Computed values

formula & space group & experiment & functional & density [g/cm³] & E$_{hull}$ (compound itself excluded from the hull) [meV/atom] & atomisation energy per atom [eV/atom] \\
\hline
K$_3$B$_6$O$_{10}$Cl & R3m & density = 2.428 g/cm³ (calculated from X-ray cell, X-ray diffraction) & r2SCAN & 2.42 & -13 & 6.03 \\